Simulation summary

ordered AgSe0.75S0.25 in Pm by PET-OMat-S (machine-learned potential) (remark: doubtful: the cell and its end members may not have kept one structure) -> energy of mixing ΔE_mix (reference states: AgSe and AgS, both in space group C2/m) 2.888 meV per atom